Computed values

one adsorbed Ru atom on an Rh(100) substrate was studied in r2SCAN+rVV10 (remark: functionals disagree on its spin), where its distance to the nearest Rh atom (at the easiest hop's saddle) equals 2.32 Å, its height above the clean surface's outermost atom (at the easiest hop's saddle) equals 1.81 Å, its Bader charge (at the easiest hop's saddle) equals 0.25 e and its magnitude of its Hirshfeld spin moment (at the easiest hop's saddle) equals 2.49 μB.